DFT results

initially bare TiN(100), then modified (N replaced by 2 O: 8.4 per nm²), recoil ejection of TiO from the surface, kick along the outward normal to the group TiO as a whole with ligands that it shared with its neighbours, which has 1 Ti-N, 3 Ti-O and 2 O-Ti bonds to the surface and whose Ti lies 2.55 Å below the highest atom, 0.71 nm² cell at 0 K, one trajectory after a recoil of 12.57 eV / r2SCAN molecular dynamics / maximum restoring force on TiO 5.04 eV/Å / distance risen by the TiO when the restoring force peaks 1.48 Å / outgoing polar angle θ$_{out}$ of TiO at the point of escape 23 degrees / in-plane centre-of-mass kinetic energy of the TiO group as it comes free 0.12 eV / internal (rotational + vibrational) kinetic energy of the ejected TiO as it comes clear 0.12 eV / slab KE as the TiO fragment clears the surface 1.64 eV